DFT results

Crystal & Space group & System & Functional & Remark & Result \\
\hline
PdZnLa$_{2}$O$_{6}$ & P2$_{1}$/c & holes & r2SCAN+SOC & - & Seebeck coefficient S at T = 900 K and doping concentration 1e+18 cm⁻³ 811 μV/K; Seebeck coefficient S at T = 900 K and doping concentration 1e+19 cm⁻³ 618 μV/K; Seebeck coefficient S at T = 900 K and doping concentration 1e+20 cm⁻³ 420 μV/K; Seebeck coefficient S at T = 900 K and doping concentration 1e+21 cm⁻³ 225 μV/K \\
AgIn2AsTe2 & I-4m2, no. 119 & conduction electrons & r2SCAN+SOC & The undoped crystal's own electrons and holes change the coefficient by 10 μV/K or more up to 10¹⁸ per cm³ at 600 K and up to 10¹⁹ at 900 K, and the second set's often at heavier doping and lower temperature too. Those values hang on the gap, and on giving electrons and holes the same relaxation time. r2SCAN usually makes a gap too narrow. HSE06 gives these bands a gap of 0.34 eV & Seebeck coefficient S at T = 900 K and doping concentration 1e+18 cm⁻³ -75 μV/K; Seebeck coefficient S at T = 900 K and doping concentration 1e+19 cm⁻³ -107 μV/K \\
ZnHg$_{2}$Te$_{3}$ & Cc & holes & HSE06+SOC & - & Seebeck coefficient S at T = 900 K and doping concentration 1e+18 cm⁻³ -61 μV/K; Seebeck coefficient S at T = 900 K and doping concentration 1e+19 cm⁻³ 343 μV/K; Seebeck coefficient S at T = 900 K and doping concentration 1e+20 cm⁻³ 204 μV/K; Seebeck coefficient S at T = 900 K and doping concentration 1e+21 cm⁻³ 75 μV/K \\
ScAlWO6 & P-31c & electrons & r2SCAN+SOC & - & Seebeck coefficient S at T = 900 K and doping concentration 1e+18 cm⁻³ -772 μV/K; Seebeck coefficient S at T = 900 K and doping concentration 1e+19 cm⁻³ -574 μV/K; Seebeck coefficient S at T = 900 K and doping concentration 1e+20 cm⁻³ -376 μV/K; Seebeck coefficient S at T = 900 K and doping concentration 1e+21 cm⁻³ -182 μV/K \\
r-boron nitride & - & holes & HSE06+SOC & - & Seebeck coefficient S at T = 900 K and doping concentration 1e+18 cm⁻³ 792 μV/K; Seebeck coefficient S at T = 900 K and doping concentration 1e+19 cm⁻³ 594 μV/K; Seebeck coefficient S at T = 900 K and doping concentration 1e+20 cm⁻³ 396 μV/K; Seebeck coefficient S at T = 900 K and doping concentration 1e+21 cm⁻³ 199 μV/K \\
Ca$_{2}$BaTe$_{3}$ & P$\bar{3}$m1 & holes & HSE06+SOC & - & Seebeck coefficient S at T = 900 K and doping concentration 1e+18 cm⁻³ 592 μV/K; Seebeck coefficient S at T = 900 K and doping concentration 1e+19 cm⁻³ 395 μV/K; Seebeck coefficient S at T = 900 K and doping concentration 1e+20 cm⁻³ 208 μV/K; Seebeck coefficient S at T = 900 K and doping concentration 1e+21 cm⁻³ 59 μV/K \\
Y$_{2}$CaTe$_{4}$ & P2/m & electrons & HSE06+SOC & - & Seebeck coefficient S at T = 900 K and doping concentration 1e+18 cm⁻³ -576 μV/K; Seebeck coefficient S at T = 900 K and doping concentration 1e+19 cm⁻³ -414 μV/K; Seebeck coefficient S at T = 900 K and doping concentration 1e+20 cm⁻³ -231 μV/K; Seebeck coefficient S at T = 900 K and doping concentration 1e+21 cm⁻³ -88 μV/K \\
Ta$_{2}$Zn$_{2}$O$_{7}$ & C2/c & holes & r2SCAN+SOC & - & Seebeck coefficient S at T = 900 K and doping concentration 1e+18 cm⁻³ 824 μV/K; Seebeck coefficient S at T = 900 K and doping concentration 1e+19 cm⁻³ 626 μV/K; Seebeck coefficient S at T = 900 K and doping concentration 1e+20 cm⁻³ 427 μV/K; Seebeck coefficient S at T = 900 K and doping concentration 1e+21 cm⁻³ 231 μV/K \\
PdNi$_{3}$TiZr$_{2}$As$_{4}$ & Pm & electrons & HSE06+SOC & - & Seebeck coefficient S at T = 900 K and doping concentration 1e+18 cm⁻³ -13 μV/K; Seebeck coefficient S at T = 900 K and doping concentration 1e+19 cm⁻³ -13 μV/K; Seebeck coefficient S at T = 900 K and doping concentration 1e+20 cm⁻³ -20 μV/K; Seebeck coefficient S at T = 900 K and doping concentration 1e+21 cm⁻³ -63 μV/K \\
KYSiS4 & P21 & electrons & r2SCAN+SOC & - & Seebeck coefficient S at T = 900 K and doping concentration 1e+18 cm⁻³ -686 μV/K; Seebeck coefficient S at T = 900 K and doping concentration 1e+19 cm⁻³ -487 μV/K; Seebeck coefficient S at T = 900 K and doping concentration 1e+20 cm⁻³ -290 μV/K; Seebeck coefficient S at T = 900 K and doping concentration 1e+21 cm⁻³ -103 μV/K \\
HgMg$_{3}$S$_{4}$ & P$\bar{4}$3m & holes & r2SCAN+SOC & - & Seebeck coefficient S at T = 900 K and doping concentration 1e+18 cm⁻³ 831 μV/K; Seebeck coefficient S at T = 900 K and doping concentration 1e+19 cm⁻³ 632 μV/K; Seebeck coefficient S at T = 900 K and doping concentration 1e+20 cm⁻³ 434 μV/K; Seebeck coefficient S at T = 900 K and doping concentration 1e+21 cm⁻³ 239 μV/K \\
Ti$_{2}$GeO$_{6}$ & Ibam & holes & r2SCAN+SOC & The holes are so heavy that they may hop rather than move in bands, which the calculation assumes & Seebeck coefficient S at T = 900 K and doping concentration 1e+18 cm⁻³ 856 μV/K; Seebeck coefficient S at T = 900 K and doping concentration 1e+19 cm⁻³ 657 μV/K; Seebeck coefficient S at T = 900 K and doping concentration 1e+20 cm⁻³ 459 μV/K; Seebeck coefficient S at T = 900 K and doping concentration 1e+21 cm⁻³ 261 μV/K \\
Bi$_{2}$O$_{5}$S & P1 & holes & HSE06+SOC & - & Seebeck coefficient S at T = 900 K and doping concentration 1e+18 cm⁻³ 668 μV/K; Seebeck coefficient S at T = 900 K and doping concentration 1e+19 cm⁻³ 470 μV/K; Seebeck coefficient S at T = 900 K and doping concentration 1e+20 cm⁻³ 277 μV/K; Seebeck coefficient S at T = 900 K and doping concentration 1e+21 cm⁻³ 116 μV/K \\
BiBa$_{2}$O$_{4}$ & P1 & holes & HSE06+SOC & - & Seebeck coefficient S at T = 900 K and doping concentration 1e+18 cm⁻³ -86 μV/K; Seebeck coefficient S at T = 900 K and doping concentration 1e+19 cm⁻³ 244 μV/K; Seebeck coefficient S at T = 900 K and doping concentration 1e+20 cm⁻³ 231 μV/K; Seebeck coefficient S at T = 900 K and doping concentration 1e+21 cm⁻³ 54 μV/K \\
Sr5(PO4)3F & P63/m & electrons & HSE06+SOC & - & Seebeck coefficient S at T = 900 K and doping concentration 1e+18 cm⁻³ -542 μV/K; Seebeck coefficient S at T = 900 K and doping concentration 1e+19 cm⁻³ -345 μV/K; Seebeck coefficient S at T = 900 K and doping concentration 1e+20 cm⁻³ -162 μV/K \\
B20 RuGe & - & holes & HSE06+SOC & - & Seebeck coefficient S at T = 900 K and doping concentration 1e+18 cm⁻³ 48 μV/K; Seebeck coefficient S at T = 900 K and doping concentration 1e+19 cm⁻³ 77 μV/K; Seebeck coefficient S at T = 900 K and doping concentration 1e+20 cm⁻³ 251 μV/K; Seebeck coefficient S at T = 900 K and doping concentration 1e+21 cm⁻³ 184 μV/K \\